First-principles data

Crystal	Symmetry	Functional	Remark	Energy of the lowest-lying plasmon mode for the most conducting or the mean polarization [eV]
ThFe2Ge2	I4/mmm	r2SCAN, for the best-conducting or the mean polarisation	above a zero of ε1 at 0.54 eV that is too damped to count	16.25